First-principles data

crystal  symmetry  functional  result
calcium lanthanum hafnium phosphide (CaLa2HfP4)  No. 10  r²SCAN  5d-projected electron count per La site in the occupied bands 2.0; 4f-projected electron count per La site in the occupied bands 0.2; La 4f-band center vs. EF (occupied states) -1.36 eV; 5d-projected electron count per Hf site in the occupied bands 2.7; 3p-projected electron count per P site in the occupied bands 4.1; P 3p-band center vs. EF (occupied states) -1.93 eV
Sr2CaAu intermetallic  No. 63  r²SCAN  5d-projected electron count per Au site in the occupied bands 9.9; Au 5d-band center vs. EF (occupied states) -4.73 eV